Li2AgSn [F-43m], neutral Ag vacancy, 32-atom cell, from the pure elements by PET-OMat-S (machine-learned potential) -> defect formation energy 1.0 eV
1T-hafnium disulphide, neutral Hf monovacancy, 27-atom supercell at -3% equibiaxial strain parallel to (0001), Hf-rich growth conditions by PBE+D3(BJ) (remark: doubtful: the cell, or its vacuum, may be too small for this result) -> defect formation energy 7.1 eV
BaSrNb2O6 [Fm-3m], neutral Ba self-interstitial, 30 atoms per supercell, pure elements as reference by MACE-MPA-0 (machine-learned potential) -> defect formation energy 8.3 eV
KNi2Se2 [I4/mmm], neutral Ni monovacancy, 25 atoms per supercell, pure elements as reference by LDA (remark: doubtful: it includes the strain energy of another functional's geometry) -> defect formation energy 0.3 eV
PdNiGe2 [Pmn2_1], neutral Ni self-interstitial, 32 atoms per supercell, pure elements as reference by PET-OMat-S (machine-learned potential) -> defect formation energy 0.1 eV
W3MoO12 [P4], neutral W vacancy (site 2 of 3), 32-atom cell, from the pure elements by r2SCAN (remark: doubtful: it includes the strain energy of another functional's geometry) -> defect formation energy 18.1 eV
L12 Au3Ag, neutral Au on the Ag site, Ag-rich limit, 32-atom supercell by PBEsol -> defect formation energy 0.2 eV
ordered Sn0.125Si0.375Ge0.5 [Amm2], neutral Si on the Sn site, -2% biaxial (001) strain, 32-atom supercell, elemental reference states by MACE-MPA-0 (machine-learned potential) -> defect formation energy -0.3 eV
Zn6S5Se [P3m1], neutral S monovacancy (site 4 of 5), 36 atoms per supercell, pure elements as reference by PBE (remark: doubtful: it includes the strain energy of another functional's geometry) -> defect formation energy 3.2 eV
TaWCSi [P-1], neutral Ta monovacancy (16-fold site), +1.2% biaxial strain in the (001) plane of the ordered structure, 24-atom supercell, referenced to the pure elements by r2SCAN (remark: doubtful: it includes the strain energy of another functional's geometry) -> defect formation energy 1.4 eV
half-Heusler TiNiSn [F-43m], neutral Sn vacancy, 24-atom cell, from the pure elements by PBEsol -> defect formation energy 4.9 eV
ZrSn2S6, neutral S monovacancy (next to 2 Sn and 1 Zr) in a sheet, 27 atoms per supercell, pure elements as reference by SCAN (remark: doubtful: it includes the strain energy of another functional's geometry) -> defect formation energy 1.8 eV
Ba7Ga4As9 [Pmmn], neutral As monovacancy (site 5 of 5), 40 atoms per supercell, pure elements as reference by PBEsol (remark: doubtful) -> defect formation energy 1.9 eV
VWN2 [Imm2], neutral W monovacancy, 32 atoms per supercell, pure elements as reference by r²SCAN+SOC (remark: doubtful: it includes the strain energy of another functional's geometry) -> defect formation energy -0.2 eV
In2GaAs3 [I-4m2], neutral As self-interstitial, 30 atoms per supercell, pure elements as reference by MACE-MPA-0+D3(BJ) (machine-learned potential) -> defect formation energy 2.3 eV
GeSi7C4 [P3m1], neutral Si vacancy (site 6 of 7), 36-atom cell, from the pure elements by r²SCAN+rVV10 (remark: doubtful: it includes the strain energy of another functional's geometry) -> defect formation energy -2.1 eV
ZrTa2C3 [P-3m1], neutral H interstitial, 36 atoms per supercell, pure elements as reference by r2SCAN -> defect formation energy 1.1 eV
TaNbCN [R3m], neutral N monovacancy, 28 atoms per supercell, pure elements as reference by PBEsol -> defect formation energy 1.6 eV
ditungsten boride [I4/mcm], neutral W monovacancy, B-rich limit, 24-atom supercell by r2SCAN -> defect formation energy 2.3 eV
ordered Ga0.2Al0.8As [Imm2], neutral As monovacancy (next to 3 Al and 1 Ga), 30 atoms per supercell, pure elements as reference by PET-OMat-S (machine-learned potential) -> defect formation energy 3.5 eV
orthorhombic magnesium germanium nitride [Pna2_1], neutral Ge self-interstitial, 32 atoms per supercell, pure elements as reference by PBEsol -> defect formation energy 6.8 eV
hafnium tritelluride, neutral Te monovacancy (next to 4 Hf) in a sheet, Hf-rich limit, 32-atom supercell by PBEsol (remark: doubtful) -> defect formation energy 1.5 eV
BaSrTi2O6 [P4mm], neutral H interstitial, 30-atom cell, from the pure elements by PBE -> defect formation energy 1.2 eV
Ca2CuO2Br2, neutral Br monovacancy in a sheet, 28 atoms per supercell, pure elements as reference by PBEsol (remark: doubtful) -> defect formation energy 2.4 eV
PbSiGe2 [Pmn21], neutral Pb vacancy, 32-atom cell, from the pure elements by r2SCAN -> defect formation energy 1.9 eV
GeSi6C6Sn [Cm], neutral Si monovacancy (site 3 of 6), 42 atoms per supercell, pure elements as reference by PET-MAD-S 1.6 (machine-learned potential) -> defect formation energy 7.2 eV
BaCuP [P6_3/mmc], neutral Cu monovacancy, 24 atoms per supercell, pure elements as reference by RPBE (remark: doubtful: it includes the strain energy of another functional's geometry) -> defect formation energy 0.6 eV
Cs3As5O9 [P31m], neutral As monovacancy (site 2 of 2), 34 atoms per supercell, pure elements as reference by r2SCAN (remark: doubtful: it includes the strain energy of another functional's geometry) -> defect formation energy 4.9 eV
ordered Sn0.125Si0.875C [Cm], neutral Si monovacancy (site 5 of 7), 32 atoms per supercell, pure elements as reference by WC (remark: doubtful: it includes the strain energy of another functional's geometry) -> defect formation energy 7.4 eV
In3Al2P3As2 [Cm], neutral O interstitial, 30-atom cell, from the pure elements by SevenNet-0+D3(BJ) (machine-learned potential) -> defect formation energy -1.3 eV
Zr2SiGeO8 [C2], neutral O monovacancy (next to 1 Si), 24 atoms per supercell, pure elements as reference by PBEsol (remark: doubtful: it relaxed to a cell whose proportions differ from the given one's by over 8%) -> defect formation energy 5.8 eV
Co3NiSi8 [Cmmm], neutral Co monovacancy (site 1 of 2), 24 atoms per supercell, pure elements as reference by r2SCAN -> defect formation energy 2.7 eV